Computed values

Crystal & System & Method & Remark & Result \\
\hline
neutral Li atom interacting with a neutral Mo atom in vacuum & state: lowest found, energy reference: free atoms & scalar-relativistic MP2 & not checked against measurements & interaction energy (0.8 Å apart) 66.69 eV; interaction energy (0.9 Å apart) 42.58 eV; interaction energy (1 Å apart) 27.35 eV; interaction energy (1.1 Å apart) 17.83 eV; interaction energy (1.2 Å apart) 11.99 eV; interaction energy (1.3 Å apart) 8.359 eV \\
neutral Ar atom interacting with a neutral I atom in vacuum & state: lowest found, energy reference: free atoms & scalar-relativistic ωB97M-V & not checked against measurements & interaction energy (2 Å apart) 5.715 eV; interaction energy (2.2 Å apart) 2.921 eV; interaction energy (2.4 Å apart) 1.450 eV; interaction energy (2.6 Å apart) 0.689 eV; interaction energy (2.8 Å apart) 0.302 eV; interaction energy (3 Å apart) 0.112 eV \\
neutral Cu atom interacting with a neutral Mo atom in vacuum & state: lowest found, energy reference: free atoms & scalar-relativistic MP2 & not checked against measurements & interaction energy (0.3 Å apart) 7829.2 eV; interaction energy (0.35 Å apart) 5262.9 eV; interaction energy (0.4 Å apart) 3653.7 eV; interaction energy (0.45 Å apart) 2602.7 eV; interaction energy (0.5 Å apart) 1911.0 eV; interaction energy (0.6 Å apart) 1034.9 eV \\
neutral Na atom interacting with a neutral In atom in vacuum & state: lowest found, energy reference: free atoms & scalar-relativistic MP2 & not checked against measurements & interaction energy (0.2 Å apart) 9783.2 eV; interaction energy (0.25 Å apart) 6013.2 eV; interaction energy (0.3 Å apart) 3962.6 eV; interaction energy (0.35 Å apart) 2765.4 eV; interaction energy (0.4 Å apart) 1984.5 eV; interaction energy (0.45 Å apart) 1434.1 eV \\
an isolated pair of neutral Cr and Kr atoms & lowest electronic state found, relative to the separate atoms & scalar-relativistic LDA & not checked against measurements & interaction energy (2 Å apart) 2.013 eV; interaction energy (2.2 Å apart) 0.786 eV; interaction energy (2.4 Å apart) 0.263 eV; interaction energy (2.6 Å apart) 0.045 eV; interaction energy (2.8 Å apart) -0.045 eV; interaction energy (3 Å apart) -0.078 eV \\
neutral As atom interacting with a neutral Bi atom in vacuum & state: lowest found, energy reference: free atoms & scalar-relativistic MP2 & not checked against measurements & interaction energy (0.8 Å apart) 621.8 eV; interaction energy (0.9 Å apart) 381.5 eV; interaction energy (1 Å apart) 237.0 eV \\
an isolated pair of neutral Ne and Cl atoms & lowest electronic state found, relative to the separate atoms & scalar-relativistic Hartree-Fock & not checked against measurements & interaction energy (0.9 Å apart) 57.66 eV; interaction energy (1 Å apart) 37.67 eV; interaction energy (1.1 Å apart) 25.86 eV; interaction energy (1.2 Å apart) 18.50 eV; interaction energy (1.3 Å apart) 13.50 eV; interaction energy (1.4 Å apart) 9.830 eV \\
neutral Br atom interacting with a neutral Sr atom in vacuum & state: lowest found, energy reference: free atoms & scalar-relativistic LDA & not checked against measurements & interaction energy (1.3 Å apart) 56.65 eV; interaction energy (1.4 Å apart) 38.82 eV; interaction energy (1.5 Å apart) 26.52 eV; interaction energy (1.6 Å apart) 17.34 eV; interaction energy (1.8 Å apart) 6.054 eV; interaction energy (2 Å apart) 0.264 eV \\
neutral Si atom interacting with a neutral Ar atom in vacuum & state: lowest found, energy reference: free atoms & scalar-relativistic r²SCAN & not checked against measurements & interaction energy (0.15 Å apart) 9123.2 eV; interaction energy (0.2 Å apart) 5265.7 eV; interaction energy (0.25 Å apart) 3311.8 eV; interaction energy (0.3 Å apart) 2248.5 eV; interaction energy (0.35 Å apart) 1631.6 eV; interaction energy (0.4 Å apart) 1192.4 eV \\
an isolated pair of neutral He and Rh atoms & lowest electronic state found, relative to the separate atoms & scalar-relativistic CCSD(T) & not checked against measurements & interaction energy (2.4 Å apart) 0.150 eV; interaction energy (2.6 Å apart) 0.095 eV; interaction energy (2.8 Å apart) 0.059 eV \\
an isolated pair of neutral Au and Hg atoms & lowest electronic state found, relative to the separate atoms & scalar-relativistic ωB97M-V & not checked against measurements & interaction energy (0.45 Å apart) 8230.4 eV; interaction energy (0.5 Å apart) 5716.5 eV; interaction energy (0.6 Å apart) 2990.0 eV; interaction energy (0.7 Å apart) 1683.8 eV; interaction energy (0.8 Å apart) 990.0 eV; interaction energy (0.9 Å apart) 603.0 eV \\
Be–Be pair (neutral atoms, isolated) & state: lowest found, energy reference: free atoms & scalar-relativistic r²SCAN & not checked against measurements & interaction energy (0.05 Å apart) 3514.9 eV; interaction energy (0.07 Å apart) 2279.6 eV; interaction energy (0.1 Å apart) 1401.8 eV; interaction energy (0.125 Å apart) 1018.2 eV; interaction energy (0.15 Å apart) 775.6 eV; interaction energy (0.2 Å apart) 489.7 eV \\
neutral Ca atom interacting with a neutral Ag atom in vacuum & state: lowest found, energy reference: free atoms & scalar-relativistic ωB97M-V & not checked against measurements & interaction energy (1.2 Å apart) 54.72 eV; interaction energy (1.3 Å apart) 36.36 eV; interaction energy (1.4 Å apart) 24.28 eV; interaction energy (1.5 Å apart) 16.30 eV; interaction energy (1.6 Å apart) 10.89 eV; interaction energy (1.8 Å apart) 4.796 eV \\
neutral Mg atom interacting with a neutral P atom in vacuum & state: lowest found, energy reference: free atoms & scalar-relativistic CCSD(T) & not checked against measurements & interaction energy (0.9 Å apart) 70.43 eV; interaction energy (1 Å apart) 48.10 eV; interaction energy (1.1 Å apart) 33.96 eV; interaction energy (1.2 Å apart) 24.48 eV; interaction energy (1.3 Å apart) 17.76 eV; interaction energy (1.4 Å apart) 12.81 eV \\
neutral B atom interacting with a neutral Rh atom in vacuum & state: lowest found, energy reference: free atoms & scalar-relativistic r²SCAN & not checked against measurements & interaction energy (0.4 Å apart) 884.7 eV; interaction energy (0.45 Å apart) 638.0 eV; interaction energy (0.5 Å apart) 472.0 eV; interaction energy (0.6 Å apart) 270.8 eV; interaction energy (0.7 Å apart) 158.0 eV; interaction energy (0.8 Å apart) 89.88 eV \\
neutral C atom interacting with a neutral Nb atom in vacuum & state: lowest found, energy reference: free atoms & scalar-relativistic LDA & not checked against measurements & interaction energy (0.9 Å apart) 57.18 eV; interaction energy (1 Å apart) 30.45 eV; interaction energy (1.1 Å apart) 14.24 eV; interaction energy (1.2 Å apart) 4.696 eV; interaction energy (1.3 Å apart) -0.927 eV; interaction energy (1.4 Å apart) -4.173 eV \\